According to r2SCAN molecular dynamics, the indium recoil atom in indium(III) phosphide (InP) (F-43m) (E_PKA = 11.9 eV, single run, coordination 4 P, 144-atom box, 0 K, recoil angle ≈3° to [111] and 3° to a PKA-to-neighbor bond vector, impact parameter b = 0.1 Å for P 2.5 Å ahead) has a PKA displacement magnitude Δr(t = 73.28 fs) of 1.80 Å, a PKA displacement magnitude Δr(t = 114.93 fs) of 2.27 Å, a PKA displacement magnitude Δr(t = 167.11 fs) of 2.70 Å, a PKA displacement magnitude Δr(t = 250.59 fs) of 3.27 Å, a PKA displacement magnitude Δr(t = 375.81 fs) of 3.79 Å and a PKA displacement magnitude Δr(t = 558.42 fs) of 3.73 Å. At the r2SCAN molecular dynamics level, the hafnium recoil atom in hafnia (HfO2) (monoclinic P2_1/c baddeleyite structure with a < b < c and β = 99°, CN = 7 (O), 192-atom cell, 0 K, knock-on direction [-0.66 0.46 -1], 10° off aiming at a bonded neighbour, line of flight 0.4 Å from the O atom 2.2 Å in front, one MD trajectory after a 61.6 eV recoil) shows a PKA displacement magnitude Δr(t = 93.93 fs) of 4.07 Å, a PKA displacement magnitude Δr(t = 138.92 fs) of 4.42 Å, a PKA displacement magnitude Δr(t = 207.36 fs) of 4.09 Å, a PKA displacement magnitude Δr(t = 309.34 fs) of 3.79 Å, a PKA displacement magnitude Δr(t = 463.69 fs) of 3.49 Å and a PKA displacement magnitude Δr(t = 694.69 fs) of 4.35 Å. At the r2SCAN molecular dynamics level, the aluminum recoil atom in aluminum antimonide (AlSb) (F-43m) (E_PKA = 14.3 eV, single run, coordination 4 Sb, 144-atom box, 0 K, recoil angle ≈3° to [100] and 53° to a PKA-to-neighbor bond vector, impact parameter b = 2.0 Å for Sb 4.7 Å ahead) shows a PKA displacement magnitude Δr(t = 406.83 fs) of 4.97 Å, a PKA displacement magnitude Δr(t = 608.71 fs) of 6.24 Å and a PKA displacement magnitude Δr(t = 912.68 fs) of 5.50 Å. According to r2SCAN molecular dynamics, the aluminum recoil atom in aluminum arsenide (AlAs) (F-43m) (E_PKA = 9.09 eV, single run, coordination 4 As, 144-atom box, 0 K, recoil angle ≈3° to [-1-1-1] and 68° to a PKA-to-neighbor bond vector, impact parameter b = 2.1 Å for As 4.2 Å ahead) has a PKA displacement magnitude Δr(t = 4.11 fs) of 0.33 Å, a PKA displacement magnitude Δr(t = 5.53 fs) of 0.44 Å, a PKA displacement magnitude Δr(t = 8.45 fs) of 0.66 Å, a PKA displacement magnitude Δr(t = 11.46 fs) of 0.89 Å, a PKA displacement magnitude Δr(t = 16.17 fs) of 1.22 Å and a PKA displacement magnitude Δr(t = 24.56 fs) of 1.78 Å. According to r2SCAN molecular dynamics, the selenium recoil atom in tungsten diselenide (WSe2) (2H polytype, bonded to 3 W, 150-atom supercell at 0 K, r2SCAN+rVV10 lattice, recoil along [0.7 0.3 -1 0.48], 31° off a bond direction, passing 0.9 Å from the Se atom 4.6 Å ahead, single trajectory at 67.5 eV recoil) has a PKA displacement magnitude Δr(t = 698.21 fs) of 3.07 Å, a PKA displacement magnitude Δr(t = 1039.66 fs) of 3.22 Å and a PKA displacement magnitude Δr(t = 1561.57 fs) of 3.39 Å.